DFT results

amorphous mixed oxide of indium, gallium and zinc in the atomic proportions 3:2:1, In atom (bonded to 4 O and 1 H; to 5 O without the defect; 2.07 Å from the defect) at an O vacancy holding two H (charge 0; as two H on metals; the missing O was bonded to 1 In, 1 Ga and 1 Zn; nearest metals Ga at 1.8 Å, Zn at 1.9 Å, In at 2.2 Å, Ga at 3.2 Å and Ga at 3.5 Å) | r2SCAN (remark: such values missed their lab check, which had only other elements; a learned potential made the glass) | ¹¹⁵In NQCC (C_Q): -180 MHz | EFG asymmetry parameter η: 0.43
amorphous indium zinc oxide with an atomic In:Zn ratio of 1:3, In atom (bonded to 6 O; 4.00 Å from the defect) at an O vacancy holding two H (charge 0; as two H on metals; the missing O was bonded to 3 In and 1 Zn; nearest metals In at 1.7 Å, Zn at 2.3 Å, In at 2.4 Å, In at 2.7 Å and In at 3.6 Å) | HSE06 on r2SCAN geometries (remark: such values missed their lab check, which had only other elements; a learned potential made the glass) | ¹¹⁵In NQCC (C_Q): 97 MHz
underdense amorphous InGaZnO4 of density 5.24 g/cm³, In atom (bonded to 4 O; 3.83 Å from the defect) at an O vacancy with one H 2.8 Å away (charge -1; as H on metal; the missing O was bonded to 2 Ga and 2 Zn; the metals nearest to the vacant site are Ga at 1.5 Å, Ga at 1.6 Å, Zn at 2.5 Å, Zn at 2.8 Å and Ga at 3.6 Å) | LAK on r2SCAN geometries (remark: such values missed their lab check, which had only other elements; a learned potential made the glass; metals trap two of the electrons, and in HSE06 such forms are almost never as stable as charge +1) | ¹¹⁵In NQCC (C_Q): -440 MHz
amorphous In-Ga-Zn oxide (In:Ga:Zn = 2:1:3), In atom (bonded to 5 O at 2.09 to 2.24 Å), defect-free, quenched sample 7 | r2SCAN (remark: such values missed their lab check, which had only other elements; a learned potential made the glass) | ¹¹⁵In NQCC (C_Q): 286 MHz | EFG asymmetry parameter η: 0.32
amorphous mixed oxide of indium, gallium and zinc in the atomic proportions 10:1:1, In atom (bonded to 5 O at 2.11 to 2.33 Å), defect-free, quenched sample 6 | r2SCAN (remark: such values missed their lab check, which had only other elements; a learned potential made the glass; the sign means little, as η is near 1) | ¹¹⁵In NQCC (C_Q): 175 MHz | EFG asymmetry parameter η: 0.93
amorphous mixed oxide of indium, gallium and zinc in the atomic proportions 5:1:3, In atom (bonded to 5 O at 2.05 to 2.41 Å), defect-free, quenched sample 6 | HSE06 on r2SCAN geometries (remark: such values missed their lab check, which had only other elements; a learned potential made the glass) | ¹¹⁵In NQCC (C_Q): -260 MHz
amorphous indium zinc oxide with an atomic In:Zn ratio of 5:1, In atom (with a share of the trapped electrons; neighbours O at 2.20, 2.24, 2.25 and 2.26 Å; nearest metal In at 2.98 Å; 2.81 Å from the defect) at interstitial H (charge -1; as a hydroxyl; nearest metals Zn at 2.5 Å, Zn at 2.7 Å, In at 2.8 Å, In at 2.8 Å and In at 2.9 Å) | LAK on r2SCAN geometries (remark: such values missed their lab check, which had only other elements; a learned potential made the glass; it may ionize in a larger cell; metals trap two of the electrons, and in HSE06 such forms are almost never as stable as charge +1) | ¹¹⁵In NQCC (C_Q): 116 MHz | EFG asymmetry parameter η: 0.78
amorphous indium gallium oxide with an atomic In:Ga ratio of 2:1, In atom (bonded to 6 O at 2.09 to 2.39 Å), defect-free, quenched sample 7 | HSE06 on r2SCAN geometries (remark: such values missed their lab check, which had only other elements; a learned potential made the glass) | ¹¹⁵In NQCC (C_Q): 98 MHz
amorphous mixed oxide of indium, gallium and zinc in the atomic proportions 4:1:1, In atom (neighbours O at 2.08, 2.10, 2.14, 2.17 and 2.21 Å; nearest metal Zn at 3.16 Å; 2.41 Å from the defect) at an O vacancy (charge +2; the missing O was bonded to 2 In and 1 Ga; nearest metals Ga at 2.2 Å, In at 2.3 Å, In at 2.4 Å, Zn at 3.0 Å and In at 3.0 Å) | HSE06 on r2SCAN geometries (remark: such values missed their lab check, which had only other elements; a learned potential made the glass; includes a lasting rearrangement of the glass) | ¹¹⁵In NQCC (C_Q): 269 MHz | EFG asymmetry parameter η: 0.55
amorphous In-Zn oxide (In:Zn = 2:1), In atom (bonded to 6 O; 2.78 Å from the defect) at an O vacancy (charge +2; the missing O was bonded to 4 In; nearest metals In at 2.3 Å, In at 2.4 Å, In at 2.5 Å, In at 2.8 Å and Zn at 3.4 Å) | HSE06 on r2SCAN geometries (remark: such values missed their lab check, which had only other elements; a learned potential made the glass) | ¹¹⁵In NQCC (C_Q): -193 MHz
amorphous In-Ga-Zn oxide (In:Ga:Zn = 3:1:1), In atom (bonded to 4 O and 1 H; to 5 O without the defect; 2.20 Å from the defect) at an O vacancy holding one H (charge -1; as H on metal; the missing O was bonded to 2 In and 2 Zn; nearest metals Zn at 1.7 Å, In at 2.2 Å, Zn at 2.3 Å, In at 2.6 Å and Zn at 3.7 Å) | r2SCAN (remark: such values missed their lab check, which had only other elements; a learned potential made the glass; it may ionize in a larger cell; metals trap two of the electrons, and in HSE06 such forms are almost never as stable as charge +1) | ¹¹⁵In NQCC (C_Q): 274 MHz | EFG asymmetry parameter η: 0.76
amorphous In-Zn oxide (In:Zn = 1:1), In atom (bonded to 6 O; 3.99 Å from the defect) at an O vacancy (charge 0; the missing O was bonded to 1 In and 2 Zn; nearest metals Zn at 1.4 Å, Zn at 1.7 Å, In at 1.9 Å, Zn at 3.4 Å and Zn at 3.5 Å) | LAK on r2SCAN geometries (remark: such values missed their lab check, which had only other elements; a learned potential made the glass; the sign means little, as η is near 1) | ¹¹⁵In NQCC (C_Q): 159 MHz
amorphous mixed oxide of indium, gallium and zinc in the atomic proportions 1:4:1, In atom (bonded to 6 O; to 5 O without the defect; 3.04 Å from the defect) at an O vacancy (charge +2; the missing O was bonded to 2 Ga and 1 Zn; nearest metals Zn at 2.0 Å, Ga at 2.3 Å, Ga at 2.6 Å, In at 3.0 Å and Ga at 3.7 Å) | r2SCAN (remark: such values missed their lab check, which had only other elements; a learned potential made the glass; includes a lasting rearrangement of the glass) | ¹¹⁵In NQCC (C_Q): -345 MHz | EFG asymmetry parameter η: 0.46
amorphous mixed oxide of indium, gallium and zinc in the atomic proportions 5:1:6, In atom (bonded to 5 O at 2.05 to 2.40 Å), defect-free, quenched sample 7 | r2SCAN (remark: such values missed their lab check, which had only other elements; a learned potential made the glass) | ¹¹⁵In NQCC (C_Q): -174 MHz | EFG asymmetry parameter η: 0.40
amorphous In-Ga oxide (In:Ga = 3:1), In atom (bonded to 5 O at 2.06 to 2.20 Å), defect-free, quenched sample 7 | HSE06 on r2SCAN geometries (remark: such values missed their lab check, which had only other elements; a learned potential made the glass) | ¹¹⁵In NQCC (C_Q): -170 MHz
amorphous In-Ga oxide (In:Ga = 1:1), In atom (bonded to 4 O; to 5 O without the defect; 2.47 Å from the defect) at an O vacancy (charge +2; the missing O was bonded to 1 In and 2 Ga; nearest metals Ga at 2.2 Å, Ga at 2.3 Å, In at 2.5 Å, Ga at 2.8 Å and Ga at 3.6 Å) | LAK on r2SCAN geometries (remark: such values missed their lab check, which had only other elements; a learned potential made the glass) | ¹¹⁵In NQCC (C_Q): -143 MHz
amorphous In-Ga oxide (In:Ga = 1:2), In atom (bonded to 5 O; to 6 O without the defect; 2.68 Å from the defect) at an O vacancy holding one H (charge +1; as H on metal; the missing O was bonded to 3 In and 1 Ga; nearest metals Ga at 1.9 Å, In at 2.1 Å, In at 2.3 Å, In at 2.7 Å and In at 3.6 Å) | r2SCAN (remark: such values missed their lab check, which had only other elements; a learned potential made the glass) | ¹¹⁵In NQCC (C_Q): 209 MHz | EFG asymmetry parameter η: 0.19
amorphous mixed oxide of indium, gallium and zinc in the atomic proportions 3:1:2, In atom (bonded to 5 O; 2.69 Å from the defect) at interstitial H (charge -1; as a hydroxyl; nearest metals Ga at 2.4 Å, Ga at 2.5 Å, In at 2.6 Å, In at 2.7 Å and Zn at 3.2 Å) | r2SCAN (remark: such values missed their lab check, which had only other elements; a learned potential made the glass; it may ionize in a larger cell; metals trap two of the electrons, and in HSE06 such forms are almost never as stable as charge +1; the sign means little, as η is near 1) | ¹¹⁵In NQCC (C_Q): 205 MHz | EFG asymmetry parameter η: 0.93
amorphous indium zinc oxide with an atomic In:Zn ratio of 1:2, In atom (with a share of the trapped electrons; neighbours O at 2.19, 2.20, 2.21, 2.26 and 2.28 Å; nearest metal Zn at 2.82 Å; 6.67 Å from the defect) at interstitial H (charge -1; as a hydroxyl; nearest metals Zn at 2.7 Å, In at 2.7 Å, Zn at 2.8 Å, Zn at 3.1 Å and Zn at 3.1 Å) | r2SCAN (remark: such values missed their lab check, which had only other elements; a learned potential made the glass; it may ionize in a larger cell; metals trap two of the electrons, and in HSE06 such forms are almost never as stable as charge +1; includes a lasting rearrangement of the glass) | ¹¹⁵In NQCC (C_Q): -119 MHz | EFG asymmetry parameter η: 0.61
amorphous In-Ga-Zn oxide (In:Ga:Zn = 2:1:1), In atom (bonded to 5 O; 2.27 Å from the defect) at an O vacancy (charge +2; the missing O was bonded to 3 In and 1 Ga; nearest metals In at 2.2 Å, In at 2.3 Å, Ga at 2.4 Å, In at 2.5 Å and In at 3.3 Å) | r2SCAN (remark: such values missed their lab check, which had only other elements; a learned potential made the glass) | ¹¹⁵In NQCC (C_Q): 350 MHz | EFG asymmetry parameter η: 0.78
am-In2O3, In atom (bonded to 6 O at 2.10 to 2.44 Å), defect-free, quenched sample 5 | HSE06 on r2SCAN geometries (remark: such values missed their lab check, which had only other elements; a learned potential made the glass) | ¹¹⁵In NQCC (C_Q): 160 MHz
amorphous mixed oxide of indium, gallium and zinc in the atomic proportions 1:2:1, In atom (bonded to 6 O; 3.53 Å from the defect) at an O vacancy (charge 0; the missing O was bonded to 1 In, 1 Ga and 1 Zn; nearest metals In at 1.3 Å, Ga at 1.7 Å, Zn at 3.2 Å, In at 3.4 Å and Zn at 3.5 Å) | HSE06 on r2SCAN geometries (remark: such values missed their lab check, which had only other elements; a learned potential made the glass; includes a lasting rearrangement of the glass) | ¹¹⁵In NQCC (C_Q): 235 MHz
amorphous mixed oxide of indium, gallium and zinc in the atomic proportions 2:3:1, In atom (bonded to 6 O; 2.77 Å from the defect) at interstitial H (charge -1; as a hydroxyl; nearest metals Ga at 2.5 Å, In at 2.7 Å, In at 2.8 Å, In at 3.0 Å and Ga at 3.0 Å) | r2SCAN (remark: such values missed their lab check, which had only other elements; a learned potential made the glass; it may ionize in a larger cell; metals trap two of the electrons, and in HSE06 such forms are almost never as stable as charge +1) | ¹¹⁵In NQCC (C_Q): 275 MHz | EFG asymmetry parameter η: 0.34